DFT results

Calculations on a molybdenum substitutional on antimony (Mo_{Sb}) in tetradymite-type Sb₂SeTe₂ (R3̄m) (substituted fraction x = 1/14) with rVV10 yield a ΔE_sub of 0.8 eV.
With DFT (r2SCAN), we obtain for a silver substitutional on palladium (Ag_{Pd}) (site 1 of 5) in MgVPd₁₄ (P4/mmm) (substituted fraction x = 1/28) a ΔE_sub of 0.0 eV.
With PET-OMat-S (machine-learned potential), we obtain for a hafnium substitutional on strontium (Hf_{Sr}) (14-fold site) in Sr₅Al₆ (P6̄m2) (substituted fraction x = 1/20) a ΔE_sub of 0.8 eV.
With DFT (r2SCAN), we obtain for Ru substituting for Ga (site 2 of 3) in In5Ga3P5Sb3 (P1) (1 in 6) a ΔE_sub of 1.8 eV.
With hybrid DFT (HSE06), we obtain for Zn substituting for Ga (5-fold site) in Fr2Ga3 (Fmmm) (1 in 18) (remark: doubtful: it includes the strain energy of another functional's geometry) a ΔE_sub of 0.4 eV.
Calculations on a selenium substitutional on tellurium (Se_{Te}) (5-fold site) in CsRbTe₃ (Cc) (substituted fraction x = 1/18) with hybrid DFT (HSE06) (remark: doubtful: it includes the strain energy of another functional's geometry) yield a ΔE_sub of 0.1 eV.
Calculations on an indium substitutional on germanium (In_{Ge}) (next to 4 Sn) in Sn₅Ge₇ (P3) (substituted fraction x = 1/21) with vdW-DF2 (remark: doubtful: it includes the strain energy of another functional's geometry) yield a ΔE_sub of 0.4 eV.
Calculations on a bromine substitutional on tellurium (Br_{Te}) in La₂NTe (Cccm) (substituted fraction x = 1/8) with DFT (r2SCAN) yield a ΔE_sub of -0.1 eV.
Calculations on a fluorine substitutional on oxygen (F_{O}) (3-fold site) in K₂Li₂RhO₄ (C2/m) (substituted fraction x = 1/16) with r2SCAN+D3(BJ) (remark: doubtful: it includes the strain energy of another functional's geometry) yield a ΔE_sub of -1.5 eV.
With DFT (r2SCAN), we obtain for Ni substituting for Co (3-fold site) in Rb5Co2O4 (P-1) (1 in 8) a ΔE_sub of 0.3 eV.
Calculations on Pb substituting for Al (8-fold site) in RuRh2Al3 (P4/mmm) (1 in 12) with DFT (LDA) (remark: doubtful: it includes the strain energy of another functional's geometry) yield a ΔE_sub of 3.4 eV.
With DFT (PBEsol), we obtain for P substituting for Sn in antiperovskite Ba3SnO (Pm-3m) (1 in 7) a ΔE_sub of 0.1 eV.
With PET-OMAD-S (machine-learned potential), we obtain for Pb substituting for Ga in Ca3GaO (Pm-3m) (1 in 7) a ΔE_sub of -1.0 eV.
With hybrid DFT (HSE06), we obtain for Cd substituting for Au (site 1 of 3) in Sr2MgAu4In3 (C222) (1 in 12) a ΔE_sub of 0.4 eV.
Calculations on Ir substituting for Au in beta-Ti3Au (Pm-3n) (1 in 8) with WC (remark: doubtful: it includes the strain energy of another functional's geometry) yield a ΔE_sub of -0.8 eV.
With DFT (PBEsol), we obtain for Mg substituting for Ag in NaAg3TiTe4 (P-43m) (1 in 12) a ΔE_sub of -0.5 eV.
With BEEF-vdW, we obtain for a palladium substitutional on rhodium (Pd_{Rh}) in NbRhNi₄ (F4̄3m) (substituted fraction x = 1/4) a ΔE_sub of -0.1 eV.
Calculations on a bismuth substitutional on platinum (Bi_{Pt}) in orthorhombic PtSi (substituted fraction x = 1/16) with r2SCAN+SOC (remark: doubtful: it includes the strain energy of another functional's geometry) yield a ΔE_sub of 5.5 eV.
With hybrid DFT (HSE06), we obtain for a gallium substitutional on aluminum (Ga_{Al}) (site 1 of 3) in Pt₂NiAl₃ (R3m) (substituted fraction x = 1/12) (remark: doubtful: it includes the strain energy of another functional's geometry) a ΔE_sub of 0.5 eV.
With r2SCAN+rVV10, we obtain for a germanium substitutional on aluminum (Ge_{Al}) (site 2 of 2) in ScAl₂B₃N₆ (Cm) (substituted fraction x = 1/6) a ΔE_sub of 4.4 eV.
With DFT (PBEsol), we obtain for Li substituting for Mg (4-fold site) in Mg9Si5 (P63/m) (1 in 18) a ΔE_sub of 0.0 eV.
With GAM, we obtain for a zinc substitutional on aluminum (Zn_{Al}) (site 1 of 3) in Ga₃Al₃P₅Sb (P3m1) (substituted fraction x = 1/9) a ΔE_sub of -0.8 eV.
Calculations on a strontium substitutional on calcium (Sr_{Ca}) in Ba₂CaMg₃ (P4/mmm) (substituted fraction x = 1/4) with PET-OMat-S (machine-learned potential) yield a ΔE_sub of 0.0 eV.
With r2SCAN-L, we obtain for Cd substituting for Ga in Sc5Ru4Ga (P4/mmm) (1 in 4) (remark: doubtful: it includes the strain energy of another functional's geometry) a ΔE_sub of 0.7 eV.
With DFT (LDA), we obtain for a manganese substitutional on niobium (Mn_{Nb}) (3-fold site) in hexagonal perovskite Ba₅Nb₄O₁₅ (substituted fraction x = 1/4) (remark: doubtful: it includes the strain energy of another functional's geometry) a ΔE_sub of 5.3 eV.
Calculations on a gold substitutional on copper (Au_{Cu}) (site 1 of 2) in Ag₃Cu₄ (R3) (substituted fraction x = 1/16) with DFT (r2SCAN) yield a ΔE_sub of -0.3 eV.
Calculations on a zinc substitutional on aluminum (Zn_{Al}) in Sc₆Al₂CN (I4/mmm) (substituted fraction x = 1/6) with PET-OMat-S (machine-learned potential) yield a ΔE_sub of 0.6 eV.
Calculations on an arsenic substitutional on oxygen (As_{O}) in B3 ZnO (substituted fraction x = 1/16) with DFT (PBEsol) (remark: doubtful) yield a ΔE_sub of 5.2 eV.
Calculations on a sulfur substitutional on oxygen (S_{O}) (site 2 of 3) in huntite CaMg₃C₄O₁₂ (substituted fraction x = 1/24) with hybrid DFT (HSE06) yield a ΔE_sub of 4.3 eV.
With DFT (r2SCAN), we obtain for a tin substitutional on iron (Sn_{Fe}) (next to 4 Fe and 4 Ge) in D03 Fe₃Ge (substituted fraction x = 1/24) a ΔE_sub of 1.7 eV.
Calculations on a bismuth substitutional on phosphorus (Bi_{P}) in Ta₃AsP₂ (P6̄m2) (substituted fraction x = 1/8) with PET-OMAD-S (machine-learned potential) yield a ΔE_sub of 4.1 eV.
Calculations on a chlorine substitutional on sulfur (Cl_{S}) (site 1 of 3) in Y₃CuSiS₇ (P6₃) (substituted fraction x = 1/28) with r2SCAN+SOC (remark: doubtful: it includes the strain energy of another functional's geometry) yield a ΔE_sub of 1.3 eV.